Calculated properties

[r²SCAN ΔSCF on r²SCAN+rVV10 geometries] a-Si3N4 with 4.3 F/nm² and 4.3 NH/nm², N atom (bonded to 2 C and Hf, and to Si of the surface) of intact adsorbed Hf(NMe2)4, coverage = 0.86/nm2 (remark: its lab check passed, but had no case like this; one small patch, and a learned potential made the glass; the surface is metastable, as it has a lower form): core-level N 1s binding energy (from the vacuum level of the adsorbate-free surface, calibrated to one measured line) = 403.80 eV, core-level N 1s binding-energy shift (relative to the substrate's own line) = 0.99 eV, initial-state part of the N 1s shift (relative to the substrate's own line) = 0.94 eV, final-state (screening) part of the N 1s shift (relative to the substrate's own line) = 0.05 eV